Formula & Symmetry & Method & Remark & Result \\
\hline
trigonal CsNaAg$_2$Te$_2$ & P$\bar{3}$m1 & MS-PBEl & - & hole mass (harmonic mean over directions) 0.144 m_e \\
tetragonal Ga$_4$SiGeSe$_2$ & I$\bar{4}$ & HISS & - & hole mass (harmonic mean over directions) 0.205 m_e; shear modulus (Hill average) 40.96 GPa; Young's modulus (Hill average) 102.0 GPa; highest zone-centre vibration of the computed cell 411.2 cm⁻¹; energy of mixing from Ga2SiSe and Ga2GeSe in the I-42d structure 0.302 meV/atom; Poisson's ratio (Hill average) 0.245 \\
PbCaF4 & P4/mmm & r²SCAN & - & hole mass (harmonic mean over directions) 2.364 m_e \\
tetragonal Cd$_2$SnGeN$_4$ & I$\bar{4}$ & LDA & doubtful & hole mass (harmonic mean over directions) 0.224 m_e \\
orthorhombic KSiO$_2$H & Cmcm & r²SCAN & doubtful & hole mass (harmonic mean over directions) 4.798 m_e \\
rhombohedral MgGeS$_2$ & R$\bar{3}$m & PBEsol & - & hole mass (harmonic mean over directions) 0.756 m_e; shear modulus (Hill average) 45.55 GPa; Young's modulus (Hill average) 113.8 GPa; elastic constant C11 135.8 GPa; elastic constant C12 43.22 GPa \\
cubic CsRbKBi & F$\bar{4}$3m & PBEsol+D3 & doubtful & hole mass (harmonic mean over directions) 0.645 m_e \\
Ga2AlP2As & Cm & PBEsol & - & hole mass (harmonic mean over directions) 0.217 m_e; shear modulus (Hill average) 47.33 GPa; Young's modulus (Hill average) 118.7 GPa; Poisson's ratio (Hill average) 0.254; Vickers hardness (empirical estimate) 7.147 GPa \\
monoclinic Ga$_2$InTeSSe & Cm, No. 8 & rev-vdW-DF2 & - & hole mass (harmonic mean over directions) 0.734 m_e \\
orthorhombic Ag$_2$MgGeS$_2$Se$_2$ & Fmm2 & MVS & doubtful & hole mass (harmonic mean over directions) 0.886 m_e \\
Al3As2Sb & P3m1 & PBEsol+D3 & - & hole mass (harmonic mean over directions) 0.227 m_e; shear modulus (Hill average) 35.22 GPa; Young's modulus (Hill average) 89.76 GPa; elastic constant C11 119.0 GPa; elastic constant C12 41.73 GPa \\
rhombohedral CdPb$_3$Se$_3$Te & R3m & mTASK & - & hole mass (harmonic mean over directions) 0.712 m_e \\
trigonal RbCdInBr$_6$ & P312 & PBEsol & doubtful & hole mass (harmonic mean over directions) 3.711 m_e \\
tetragonal Cd$_5$OS$_4$ & I$\bar{4}$m2 & r²SCAN & - & hole mass (harmonic mean over directions) 0.358 m_e \\
rhombohedral Ga$_2$AlBAs$_4$ & R3m & TASK & - & hole mass (harmonic mean over directions) 0.165 m_e \\
monoclinic K$_2$MgGeSe$_3$S & Cm & PBEsol & - & hole mass (harmonic mean over directions) 0.809 m_e; shear modulus (Hill average) 13.88 GPa; Young's modulus (Hill average) 35.07 GPa; highest zone-centre vibration of the computed cell 359.0 cm⁻¹; energy of mixing from K2MgGeSe4 and K2MgGeS4 in the I-42m structure 3.156 meV/atom; Poisson's ratio (Hill average) 0.263 \\
Ca4GeTe5 & I4/mmm & PBEsol & doubtful & hole mass (harmonic mean over directions) 0.176 m_e \\
tetragonal BeZn$_4$STe$_4$ & I$\bar{4}$ & r²SCAN & - & hole mass (harmonic mean over directions) 0.292 m_e \\
trigonal ordered WSe$_{1.25}$Te$_{0.75}$ & P3m1 & r²SCAN+rVV10+SOC & - & hole mass (harmonic mean over directions) 0.656 m_e \\
trigonal Ge$_3$SeTe$_2$ & P3m1 & PBEsol+SOC & doubtful: the gap is so narrow that the bands may be inverted & hole mass (harmonic mean over directions) 0.180 m_e \\
rhombohedral Sr$_2$LaBiO$_6$ & R$\bar{3}$ & PBEsol & - & hole mass (harmonic mean over directions) 1.745 m_e; shear modulus (Hill average) 48.91 GPa; Young's modulus (Hill average) 127.3 GPa; elastic constant C11 201.1 GPa; elastic constant C12 94.43 GPa \\
Zn2Hg2Se3Te & P3m1 & TASK & - & hole mass (harmonic mean over directions) 0.211 m_e \\
Cd2SnGeP4 & I-4 & r²SCAN+rVV10 & - & hole mass (harmonic mean over directions) 0.190 m_e \\
orthorhombic Hf$_2$N$_2$Se & Immm & TASK & - & hole mass (harmonic mean over directions) 0.542 m_e \\